Simulation summary

formula; system; theory; remark; base-10 logarithm of the Arrhenius A factor for reaction from the adsorbed precursor state in s⁻¹ at 400 °C; log10(k/s⁻¹) from the adsorbed state at 400 °C
W(110) (clean surface); "reaction [C4H9S]* + MoCl5 → Cl* + [C4H9S]MoCl4 at a full inhibitor layer of butanethiol (bound by BuSH → C4H9S* + ½ H2; 6.1 per nm²), less one molecule per cell,, at a gas pressure of 10 Pa, in a 1.48 nm² simulation cell"; transition-state theory on r2SCAN+rVV10; "not checked against measurements; from a constrained structure, not a true saddle; the adsorbed precursor is ionized, so this holds only at about one per cell; the reference layer relaxed to a lower form; the top may be a constrained point on the way into the layer; with estimated vibrations"; 12.2; 4.4